Calculated properties

amorphous mixed oxide of indium, gallium and zinc in the atomic proportions 2:1:1, Ga atom (bonded to 5 O; 2.35 Å from the defect) at interstitial H (charge -1; as a hydroxyl; nearest metals Zn at 2.1 Å, Zn at 2.3 Å, Ga at 2.3 Å, In at 2.7 Å and In at 3.0 Å) by LAK on r²SCAN geometries (remark: such values missed their lab check; a learned potential made the glass; it may ionize in a larger cell; metals trap two of the electrons, and in HSE06 such forms are almost never as stable as charge +1; the sign means little, as η is near 1) -> C_Q(⁷¹Ga) -10.6 MHz
amorphous In-Ga-Zn oxide (In:Ga:Zn = 1:2:1), O atom (bonded to 1 In, 1 Ga and 2 Zn; 2.78 Å from the defect) at an O vacancy holding one H (charge -1; as H on metal; the missing O was bonded to 3 Ga; nearest metals Ga at 1.4 Å, Zn at 2.0 Å, Ga at 2.3 Å, Zn at 3.0 Å and Ga at 3.2 Å) by LAK on r²SCAN geometries (remark: such values missed their lab check; a learned potential made the glass; metals trap two of the electrons, and in HSE06 such forms are almost never as stable as charge +1) -> C_Q(¹⁷O) -3.08 MHz